DFT results

compound	symmetry	system	theory	remark	substitution energy [eV]
cubic Laves phase TiCo2	-	substitutional Ca on the Ti site (CaTi), 1 of 8 replaced	PBEsol	-	2.01
Au7Bi	Fm-3m	Sb substituting for Bi, 1 in 4	PBEsol	-	-0.26
ordered Sn0.0625Ge0.75Si0.1875	Pm, monoclinic	substitutional P on the Ge site (PGe) (site 9 of 12), 1 of 24 replaced	r2SCAN+rVV10	doubtful: it includes the strain energy of another functional's geometry	0.52
Pt2Si	P31m, trigonal	substitutional Sb on the Pt site (SbPt) (11-fold site), 1 of 18 replaced	r2SCAN	-	2.40
MgTiF6	R-3, rhombohedral	substitutional Zr on the Ti site (ZrTi), 1 of 4 replaced	r2SCAN+D3(BJ)-ATM	doubtful: it includes the strain energy of another functional's geometry	-1.63
LaSF	P-6m2, hexagonal	substitutional Se on the F site (SeF), 1 of 18 replaced	HSE06	doubtful: it includes the strain energy of another functional's geometry	7.51
TaIrCoAl	R3m, rhombohedral	substitutional Ge on the Al site (GeAl), 1 of 8 replaced	PBEsol	-	1.57
TaNb2CN2	P-6m2, hexagonal	substitutional Cl on the N site (ClN) (next to 3 Nb and 3 Ta), 1 of 16 replaced	MACE-MPA-0 (machine-learned potential)	-	3.56
Fe3Pt4Ni	Pmma, orthorhombic	substitutional Mn on the Fe site (MnFe) (site 2 of 3), 1 of 12 replaced	r2SCAN+rVV10	doubtful: it includes the strain energy of another functional's geometry	-0.54
Ca2AlGeAs	P-1	P substituting for As, 1 in 6	PET-OMat-S (machine-learned potential)	-	-0.04
Ca2La2Ir	P2/m, monoclinic	substitutional Ag on the Ir site (AgIr), 1 of 6 replaced	r2SCAN	-	2.04
MgLa2YO	P4/mmm, tetragonal	substitutional N on the O site (NO), 1 of 6 replaced	PBEsol	-	2.70
SrCo2Al9	P6/mmm, hexagonal	substitutional Pt on the Co site (PtCo), 1 of 4 replaced	PBEsol	-	-0.50
β-CeZnPO	-	substitutional S on the O site (SO), 1 of 8 replaced	PBEsol	-	3.79
rhombohedral LaCuO3	-	substitutional Pb on the Cu site (PbCu), 1 of 8 replaced	HSE06	doubtful: the cells may differ in a second way, such as a distortion that only some of them made, so their differences needn't come from the stated change	-2.36
Ti4Pt3NiGe4	Amm2, orthorhombic	substitutional P on the Ge site (PGe) (next to 4 Pt), 1 of 8 replaced	r2SCAN+SOC	-	0.39
Sc2C	P-3m1, trigonal	substitutional Co on the Sc site (CoSc), 1 of 18 replaced	PET-OMat-S (machine-learned potential)	-	1.26
TaMoSi	P-62m, hexagonal	substitutional Re on the Mo site (ReMo), 1 of 9 replaced	r2SCAN-L	doubtful: it includes the strain energy of another functional's geometry	-0.26
MgCd2Se3	Cm, monoclinic	substitutional P on the Se site (PSe) (site 2 of 6), 1 of 12 replaced	PBEsol+D3	doubtful: it includes the strain energy of another functional's geometry	2.29
K2SiAs2	Ibam, orthorhombic	substitutional S on the As site (SAs), 1 of 12 replaced	r2SCAN+D3(BJ)-ATM	-	-0.12
ScNb2Al	P4/mmm	Ti substituting for Sc, 1 in 8	BEEF-vdW	doubtful: it includes the strain energy of another functional's geometry	-0.22
CsRbNa2Se2	P4mm	Pb substituting for Na, 1 in 8	PBEsol	-	2.43
In2Ga6Se7S	-	substitutional Br on the Se site (BrSe) (site 1 of 7) in a sheet, 1 of 14 replaced	r2SCAN	-	1.35
Ga2GeO5	Pnnm, orthorhombic	substitutional Cd on the Ga site (CdGa) (6-fold site), 1 of 8 replaced	PBEsol	-	3.84
Zr3V2C5	R-3m	Hf substituting for Zr (site 2 of 2), 1 in 12	r2SCAN	doubtful: the cells may differ in a second way, such as a distortion that only some of them made, so their differences needn't come from the stated change	-0.33
YMo2Si2C	P4/mmm	Ga substituting for Si, 1 in 16	SG4	doubtful: it includes the strain energy of another functional's geometry	0.48
ZnMn2Te4	I41/amd	Cd substituting for Zn, 1 in 4	BLYP	doubtful: it includes the strain energy of another functional's geometry	-0.10
MAX-phase Mo2GaC	-	substitutional Mn on the Mo site (MnMo), 1 of 16 replaced	HSE06	-	0.07
r-BN	R3m, rhombohedral	substitutional C on the N site (CN), 1 of 32 replaced	rVV10	-	4.02
cinnabar-type CdTe	P3121, trigonal	substitutional Au on the Cd site (AuCd), 1 of 12 replaced	MS-B86bl	doubtful: it includes the strain energy of another functional's geometry	1.14
Mg6RhIn2	P31m, trigonal	substitutional Al on the In site (AlIn), 1 of 12 replaced	r2SCAN	-	0.47
RbKAuAs	Ama2, orthorhombic	substitutional Cd on the Au site (CdAu), 1 of 8 replaced	N12	doubtful: it includes the strain energy of another functional's geometry	1.15